First-principles data

[r²SCAN molecular dynamics] rearranged form of amorphous Al2O3 with F, recoil ejection of AlF from the surface, kick along the outward normal to the group AlF as a whole, which has 3 Al-O bonds to the surface and whose Al lies 1.40 Å below the highest atom, 1.11 nm² cell at 0 K, one trajectory after a recoil of 18.28 eV (remark: a learned potential made the glass): force pulling the AlF back (at 62.06 fs) = 1.91 eV/Å, force pulling the AlF back (at 76.72 fs) = 0.33 eV/Å